First-principles data

HSE06 run on ferroelectric NbLiO₃ [#161], interstitial silicon (remark: a lower state may be missing; the guest may have taken a host atom's site; the host's gap is unsure; this method missed its lab check) finished: (4+/2+) CTL below the CBM = 1.00 eV
DD-r²SCAN run on baddeleyite (ZrO₂), fluorine-lanthanum pair (F(O)–La(Zr)), in its lowest form at each charge (remark: not checked against measurements) finished: minimum principal component of the elastic dipole tensor for q = 0 (positive = expansive) = 12.8 eV, second-largest principal component of the elastic dipole tensor for charge state 0 (positive if the defect expands the lattice) = 20.6 eV, P1 in the 0 charge state (elastic dipole principal values ordered P1 ≥ P2 ≥ P3, positive for dilatation of the crystal) = 22.4 eV
HSE06 on r²SCAN geometries run on amorphous Ga-Zn oxide (Ga:Zn = 1:2), O atom (bonded to 4 Zn; 2.94 Å from the defect) at an O vacancy holding one H (charge +1; as H on metal; the missing O was bonded to 1 Ga and 3 Zn; nearest metals Zn at 1.7 Å, Zn at 2.3 Å, Zn at 2.5 Å, Zn at 2.6 Å and Ga at 3.3 Å) (remark: such values missed their lab check; a learned potential made the glass; includes a lasting rearrangement of the glass; the sign means little, as η is near 1) finished: ¹⁷O C_Q = 1.55 MHz
r²SCAN with HSE06 band edges + a polaron self-interaction correction run on tetragonal TiPbO₃, platinum on the titanium site, in the growth that favours it most, with chemical potentials relative to the elements of -0.12 eV for Pt and -8.05 eV for Ti (remark: not checked against measurements) finished: formation energy at the VBM for charge state +1 = 0.82 eV
harmonic transition-state theory on optB88-vdW//rev-vdW-DF2 run on hydrogen loss from adsorbed CH₃CH₂OH (CH₃CH₂OH* → CH₂CH₂OH* + H*) on the Rh(111) slab carrying 1.9 preadsorbed C5H4Me groups per nm², 1.57 nm² cell (remark: the same calculation in rev-vdW-DF2 missed its lab check on clean surfaces' barriers; any barrier to entering the layer is left out) finished: decadic logarithm of the reactive sticking coefficient at 300 °C in the absence of blocking by the layer = -4.4
LAK on r²SCAN geometries run on amorphous mixed oxide of indium, gallium and zinc in the atomic proportions 10:1:1, O atom (bonded to 2 In, 1 Ga and 1 Zn at 1.87 to 2.55 Å), defect-free, quenched sample 7 (remark: such values missed their lab check; a learned potential made the glass) finished: ¹⁷O C_Q = -1.46 MHz
r²SCAN+rVV10 run on α-cristobalite SiO2(101) with 4.9 single silanols per nm², band of the antisymmetric C-H stretch of CH3 bonded to C (2 modes per cell) at the reacting site before the step O-Hf(NEtMe)(OH)2* + H2O → O-Hf(OH)3* + HNEtMe (earlier: Hf(NEtMe)4 binds at O-H and loses NEtMe as HNEtMe, then H2O replaces the grafted group's NEtMe with OH, releasing HNEtMe (twice)), 1.6 nm² cell (remark: not checked against measurements) finished: IR intensity per cell from the dynamic dipole normal to the surface = 29 km/mol
PBEsol on HSE06 geometries run on beta-Ga2O3 [C2/m], C on O's site next to C on O's site, charge +1, spin 1/2, on the O site with 3 Ga at a mean 1.91 Å and the O site with 3 Ga at a mean 1.91 Å, about Ci symmetry, nucleus: C with 1 C at 1.30 Å and 2 Ga at 1.97 to 2.13 Å, part of the defect and with the most spin, mean of 2 alike finished: isotropic ¹³C hyperfine coupling constant = 5.19 MHz, ¹³C anisotropic hyperfine parameter b (A∥ = a + 2b) = 21.3 MHz, net spin within the atom's Voronoi cell = 0.219 electrons